Computed values

Hf3N2Cl2 (space group R3m); r2SCAN+rVV10; width of the hyperbolic range of photon energy 0.23 eV; chroma C* 14; lightness L* 84; redness a* -7; yellowness b* 11; least plasma energy over polarisations 0.78 eV